Relaxed structures from a DFT study of the gas-phase oxidative addition WCp2 + HF → WHCp2F

They can include metastable forms and fragments. Learned potentials proposed many of the starting structures.

A free molecule (10 C, 1 F, 11 H and 1 W atoms, singlet), relaxed in ωB97X-D3(BJ):
23
pbc="F F F"
W -0.182 -0.122 -0.316
C -0.471 -1.683 1.338
H 0.159 -2.557 1.487
C -1.711 -1.651 0.652
H -2.104 -2.459 0.036
C -2.259 -0.354 0.717
H -3.189 -0.034 0.254
C -1.37 0.477 1.486
H -1.562 1.502 1.794
C -0.271 -0.359 1.886
H 0.527 -0.074 2.565
C 0.834 1.415 -1.744
H 0.29 1.955 -2.516
C 1.528 0.202 -1.924
H 1.511 -0.394 -2.835
C 2.079 -0.223 -0.688
H 2.698 -1.103 -0.528
C 1.745 0.798 0.282
H 2.113 0.838 1.303
C 0.953 1.808 -0.365
H 0.608 2.746 0.064
F -0.571 -1.457 -1.766
H -1.358 0.729 -1.182

The reactants' complex (10 C, 1 F, 11 H and 1 W atoms, triplet), relaxed in ωB97X-D3(BJ):
23
pbc="F F F"
W 0.153 -0.065 0.106
C -1.673 -1.169 1.057
H -2.497 -0.646 1.544
C -1.592 -1.468 -0.339
H -2.378 -1.297 -1.073
C -0.339 -2.141 -0.563
H 0.002 -2.556 -1.51
C 0.346 -2.242 0.701
H 1.293 -2.747 0.885
C -0.494 -1.643 1.691
H -0.258 -1.545 2.751
C 1.522 1.687 0.797
H 1.792 1.849 1.841
C 2.216 0.841 -0.124
H 3.144 0.306 0.073
C 1.513 0.905 -1.38
H 1.819 0.424 -2.309
C 0.385 1.784 -1.217
H -0.307 2.106 -1.994
C 0.405 2.259 0.132
H -0.33 2.931 0.575
F -2.774 1.444 -0.887
H -1.948 0.982 -0.757
